Within transition-state theory on ωB97M-V//r²SCAN+rVV10, the reaction O-H* + Ru(dmpd)2 → O-Ru(dmpd)* + Hdmpd (Ru(dmpd)2 = bis(2,4-dimethylpentadienyl)ruthenium) at a full inhibitor layer of acetic acid (bound by AcOH + OH* → C2H3O2* + H2O; 3.4 per nm²), less one molecule per cell, on amorphous SiO2 film surface with an areal OH density of 4.1/nm² (1.45 nm² surface unit cell, gas-phase pressure of 10 Pa) (remark: not checked against measurements; a lower path may exist; a spectator ligand has slipped on or left its metal; an unconfirmed saddle; one patch of a glass that a learned potential made; the separated products may be too high; the slab has a lower form; with estimated vibrations) is found to have a log10 of the net rate per site in s⁻¹, ignoring competing reactions (150 °C) of -19.8, a log10 of the net rate per site in s⁻¹, ignoring competing reactions (250 °C) of -16.3 and a log10 of the net rate per site in s⁻¹, ignoring competing reactions (350 °C) of -13.9.

The reaction [C11H19O2]* + HfCl4 → Cl* + [C11H19O2]HfCl3 at a full inhibitor layer of 2,2,6,6-tetramethyl-3,5-heptanedione (enol) (bound by Hthd + NH2* → C11H19O2* + NH3; 1.7 per nm²), less one molecule per cell, on amorphous Si3N4 film surface with NH2 and NH site densities of 4.3 and 4.3 nm⁻², respectively (1.16 nm² surface unit cell, gas-phase pressure of 10 Pa) was studied in transition-state theory on rev-vdW-DF2//r²SCAN+rVV10 (remark: not checked against measurements; its edge-sharing tetrahedra may be unusually reactive; one patch of a glass that a learned potential made; the reference layer relaxed to a lower form; the slab has a lower form; with estimated vibrations), where its log10 of the net rate per site in s⁻¹, ignoring competing reactions (150 °C) equals -16.0, its log10 of the net rate per site in s⁻¹, ignoring competing reactions (250 °C) equals -10.5 and its log10 of the net rate per site in s⁻¹, ignoring competing reactions (350 °C) equals -7.3.

Within transition-state theory on rev-vdW-DF2//r²SCAN+rVV10, the reaction [C2H5O]* + HfI4 → I* + [C2H5O]HfI3 at a full inhibitor layer of ethanol (bound by EtOH → C2H5O* + ½ H2; 6.7 per nm²), less one molecule per cell, on clean W(110) (1.48 nm² surface unit cell, gas-phase pressure of 10 Pa) (remark: not checked against measurements; a lower path may exist; from a constrained structure, not a true saddle; the reference layer relaxed to a lower form; the separated products may be too high; the top may be a constrained point on the way into the layer; with estimated vibrations) is found to have a log10 of the net rate per site in s⁻¹, ignoring competing reactions (150 °C) of -20.1, a log10 of the net rate per site in s⁻¹, ignoring competing reactions (250 °C) of -16.5 and a log10 of the net rate per site in s⁻¹, ignoring competing reactions (350 °C) of -14.0.

The reaction Hf(NMe2)4 → C8H23HfN4* + H* (by C-H scission; Hf(NMe2)4 = tetrakis(dimethylamido)hafnium) at a full inhibitor layer of benzotriazole (bound by benzotriazole → C6H5N3*; 1.9 per nm²), less one molecule per cell, on clean Ru(0001) (1.57 nm² surface unit cell, gas-phase pressure of 10 Pa) was studied in transition-state theory on optB88-vdW//r²SCAN+rVV10 (remark: not checked against measurements; with estimated vibrations), where its log10 of the net rate per site in s⁻¹, ignoring competing reactions (150 °C) equals 4.1, its log10 of the net rate per site in s⁻¹, ignoring competing reactions (250 °C) equals 4.1 and its log10 of the net rate per site in s⁻¹, ignoring competing reactions (350 °C) equals 4.0.

The reaction O-H* + Mo(MeCp)(CO)2(NO) → O-Mo(CO)2(NO)* + MeCpH (Mo(MeCp)(CO)2(NO) = dicarbonyl(methylcyclopentadienyl)(nitrosyl)molybdenum) at a full inhibitor layer of bis(dimethylamino)dimethylsilane (bound by SiMe2(NMe2)2 + H* → SiC4H12N* + C2H7N; 1.8 per nm²) on amorphous Al2O3 film surface with an areal OH density of 7.2/nm² (1.11 nm² surface unit cell, gas-phase pressure of 10 Pa) was studied in transition-state theory on ωB97M-V//r²SCAN+rVV10 (remark: not checked against measurements; an unconfirmed saddle; one patch of a glass that a learned potential made; the slab has a lower form; with estimated vibrations), where its log10 of the net rate per site in s⁻¹, ignoring competing reactions (150 °C) equals -23.5, its log10 of the net rate per site in s⁻¹, ignoring competing reactions (250 °C) equals -19.4 and its log10 of the net rate per site in s⁻¹, ignoring competing reactions (350 °C) equals -16.6.

The reaction Hf(NMe2)4 → HfC8H24N4(H)* (in which the surface's O-H bond parts, with what it took from the surface in brackets; Hf(NMe2)4 = tetrakis(dimethylamido)hafnium) at a full inhibitor layer of trichloro(propyl)silane (bound by Si(nPr)Cl3 + H* → SiC3H7Cl2* + HCl; 2.5 per nm²), less one molecule per cell, on amorphous HfO2 film surface with an areal OH density of 6.7/nm² (1.19 nm² surface unit cell, gas-phase pressure of 10 Pa) was studied in transition-state theory on r²SCAN+rVV10 (remark: not checked against measurements; a product has no bond to the surface, and might desorb; one patch of a glass that a learned potential made; the product can fall back, so it assumes a further step that takes 1 s; with estimated vibrations), where its log10 of the net rate per site in s⁻¹, ignoring competing reactions (150 °C) equals -10.6, its log10 of the net rate per site in s⁻¹, ignoring competing reactions (250 °C) equals -12.6 and its log10 of the net rate per site in s⁻¹, ignoring competing reactions (350 °C) equals -13.9.